Computed values

Compound & System & Functional & Remark & ΔH(298 K) relative to separated reactants [kJ mol⁻¹] \\
\hline
reactant complex of the gas-phase protolysis Hf(N(CH3)2)3Cp + N2H4 → Hf(N(CH3)2)3(NH2NH) + CpH & S = 0 & r2SCAN-D4//ωB97X-D3(BJ) & not checked against measurements & -39.6 \\